DFT results

r2SCAN+rVV10 gives an Os adatom on Al(111) (remark: it's partly embedded in the top layer) a distance to the nearest Al atom (at its lowest site) of 2.30 Å, a height above the clean surface's outermost atom (at its lowest site) of 0.94 Å and a magnitude of its Hirshfeld spin moment (at its lowest site) of 0.00 μB.